orthorhombic LiCuZrSeS2 in No. 63 by r²SCAN shifted to the HSE06 gap -> calculated absorption edge offset above Eg 0.03 eV, direct absorption onset at α = 10 μm⁻¹ 2.44 eV, α_direct at λ = 589 nm 4.9 per μm, ideal solar cell efficiency for a 0.5 μm thick absorber with direct absorption only 27.3 %
hexagonal Dy3CuSnSe7 in No. 173 by r²SCAN shifted to the HSE06 gap (remark: 4f levels left out) -> calculated absorption edge offset above Eg 0.27 eV, direct absorption onset at α = 10 μm⁻¹ 2.72 eV, α_direct at λ = 589 nm 0.39 per μm, ideal solar cell efficiency for a 0.5 μm thick absorber with direct absorption only 16.8 %
Na3Tb2DyTe6 in C2/m by r²SCAN+rVV10 shifted to the HSE06 gap (remark: 4f levels left out) -> calculated absorption edge offset above Eg 1.11 eV, direct absorption onset at α = 10 μm⁻¹ 2.93 eV, α_direct at λ = 589 nm 0.00 per μm, ideal solar cell efficiency for a 0.5 μm thick absorber with direct absorption only 3.5 %
MnGaMoO6 in P42nm by r²SCAN+U shifted to the HSE06 gap -> calculated absorption edge offset above Eg 0.33 eV, direct absorption onset at α = 10 μm⁻¹ 2.13 eV, α_direct at λ = 589 nm 9.3 per μm, ideal solar cell efficiency for a 0.5 μm thick absorber with direct absorption only 26.5 %
triclinic Gd3(BO3)S3 in No. 2 by r²SCAN shifted to the HSE06 gap -> calculated absorption edge offset above Eg 0.49 eV, direct absorption onset at α = 10 μm⁻¹ 3.68 eV, α_direct at λ = 589 nm 0.00 per μm, ideal solar cell efficiency for a 0.5 μm thick absorber with direct absorption only 6.5 %
rhombohedral Na4Ac3NpS8 in No. 166 by r²SCAN+rVV10 shifted to the HSE06 gap -> calculated absorption edge offset above Eg 0.13 eV, direct absorption onset at α = 10 μm⁻¹ 3.00 eV, α_direct at λ = 589 nm 0.00 per μm, ideal solar cell efficiency for a 0.5 μm thick absorber with direct absorption only 15.5 %
monoclinic Ba3Sr2CaTe6 in No. 12 by r²SCAN+rVV10 shifted to the HSE06 gap -> calculated absorption edge offset above Eg 0.61 eV, direct absorption onset at α = 10 μm⁻¹ 3.02 eV, α_direct at λ = 589 nm 0.00 per μm, ideal solar cell efficiency for a 0.5 μm thick absorber with direct absorption only 4.8 %
Bi3SbS6 in Cmc21 by r²SCAN shifted to the HSE06 gap with spin–orbit coupling -> calculated absorption edge offset above Eg 0.14 eV, direct absorption onset at α = 10 μm⁻¹ 1.65 eV, α_direct at λ = 589 nm 25 per μm, ideal solar cell efficiency for a 0.5 μm thick absorber with direct absorption only 28.4 %
4H-BaMnO2 by r²SCAN+U shifted to the HSE06 gap -> calculated absorption edge offset above Eg 0.33 eV, direct absorption onset at α = 10 μm⁻¹ 3.39 eV, α_direct at λ = 589 nm 0.00 per μm, ideal solar cell efficiency for a 0.5 μm thick absorber with direct absorption only 6.1 %
triclinic La4Co3RuO12 in No. 2 by r²SCAN+U shifted to the HSE06 gap -> calculated absorption edge offset above Eg 0.09 eV, direct absorption onset at α = 10 μm⁻¹ 2.01 eV, α_direct at λ = 589 nm 13 per μm, ideal solar cell efficiency for a 0.5 μm thick absorber with direct absorption only 25.4 %
PbMnCl6 in C2/c by r²SCAN+U+rVV10 shifted to the HSE06 gap -> calculated absorption edge offset above Eg 0.13 eV, direct absorption onset at α = 10 μm⁻¹ 2.38 eV, α_direct at λ = 589 nm 1.8 per μm, ideal solar cell efficiency for a 0.5 μm thick absorber with direct absorption only 20.1 %
tetragonal PbIF in No. 129 by r²SCAN+rVV10 shifted to the HSE06 gap -> calculated absorption edge offset above Eg 0.99 eV, direct absorption onset at α = 10 μm⁻¹ 3.93 eV, α_direct at λ = 589 nm 0.00 per μm, ideal solar cell efficiency for a 0.5 μm thick absorber with direct absorption only 0.9 %